Calculated properties

## hexagonal gallium(III) nitride, complex of an iron-for-gallium substitution and a nitrogen vacancy defect (FeGa–VN), charge +1, spin 5/2, about Cs symmetry, nucleus: Ga with 4 N at 1.94 to 1.95 Å, 3.19 Å from the atom with the most spin, mean of 2 alike
PBEsol on HSE06 geometries results
remark: the sign means little, as η is near 1
⁶⁹Ga quadrupolar coupling constant CQ: 4.66 MHz